## reaction Si(CH₃)₂* → SiCH₃* + CH₃* on Al/Cu-terminated θ-CuAl₂(101)
rev-vdW-DF2 results
carbon-silicon distance in the activated complex (bond being broken): 2.44 angstrom
modulus of the imaginary harmonic frequency of the transition structure on a rigid slab: 220 cm-1
net Bader charge of the adsorbate at the transition state: -1.00 e
zero-point energy contribution to the forward activation barrier: -0.03 eV